Simulation summary

Calculations on technetium at the silicon position in alpha-quartz silicon(IV) oxide (charge +2, spin 1/2, about C2 symmetry, nucleus: Si with 4 O at 1.60 to 1.64 Å, 4.39 Å from the atom with the most spin, mean of 2 alike) with DD-PBE0 on HSE06 geometries yield a Voronoi atomic spin population ρ of 0.000 electrons.

With DD-PBE0 on HSE06 geometries, we obtain for copper at the silicon position in Si2N2O (disilicon dinitride oxide) (Cmc2_1) (charge +1, spin 2, about C1 symmetry, nucleus: Si with 1 O at 1.61 Å and 3 N at 1.71 to 1.74 Å, 3.15 Å from the atom with the most spin, mean of 2 alike) a Voronoi atomic spin population ρ of 0.002 electrons.

With r2SCAN on HSE06 geometries, we obtain for the gold-oxygen pair (Au_Si–O_i) in c-elemental silicon (charge 0, spin 1/2, about Cs symmetry, nucleus: Au with 4 Si at 2.37 to 2.43 Å, part of the defect, 2.42 Å from the atom with the most spin) a Voronoi atomic spin population ρ of 0.157 electrons.

With DD-PBE0 on HSE06 geometries, we obtain for the germanium-vacancy pair (Ge_Si–V_C) in 4H-carborundum (4H polytype, charge -1, spin 1/2, on the hexagonal site of C and the hexagonal site of Si, about C1 symmetry, nucleus: Si with 3 C at 1.89 to 2.00 Å and 1 Si at 2.56 Å, 3.07 Å from the atom with the most spin) a Voronoi atomic spin population ρ of 0.072 electrons.

Calculations on iron at the gallium position in InGaZnO4 (indium gallium zinc oxide) (P2/m) (Ga and Zn ordered in rows, charge +1, spin 2, about Cs symmetry, nucleus: In with 6 O at 2.13 to 2.33 Å, 3.66 Å from the atom with the most spin, mean of 2 alike) with PBEsol on HSE06 geometries yield a Voronoi atomic spin population ρ of 0.004 electrons.

With PBEsol on HSE06 geometries, we obtain for the oxygen vacancy in hafnon (hafnium(IV) silicate) (charge -1, spin 1/2, about Cs symmetry, nucleus: Si with 3 O at 1.69 Å, 2.91 Å from the atom with the most spin) (remark: this charge is never the stable one) a Voronoi atomic spin population ρ of 0.102 electrons.

With DD-PBE0 on HSE06 geometries, we obtain for the titanium-vacancy pair (Ti_Hf–V_O) in monoclinic hafnium(IV) oxide (P2_1/c) (charge -2, spin 1, on the O site with 4 Hf at a mean 2.20 Å, about C1 symmetry, nucleus: Hf with 6 O at 2.03 to 2.26 Å, 3.41 Å from the atom with the most spin) a Voronoi atomic spin population ρ of 0.020 electrons.

Calculations on interstitial hydrogen in β-trisilicon tetranitride (charge 0, spin 1/2, about C3h symmetry, nucleus: Si with 4 N at 1.73 to 1.74 Å, 2.68 Å from the atom with the most spin, mean of 3 alike) with PBEsol on HSE06 geometries (remark: this charge is never the stable one) yield a Voronoi atomic spin population ρ of 0.000 electrons.

Calculations on Pt on Zn's site in wurtzite ZnO (P63mc) (charge +2, spin 1, about C3v symmetry, nucleus: Pt with 5 O at 2.00 to 2.03 Å, part of the defect and with the most spin) with DD-PBE0 on HSE06 geometries (remark: the ground state is unsure) yield a Voronoi atomic spin population ρ of 1.058 electrons.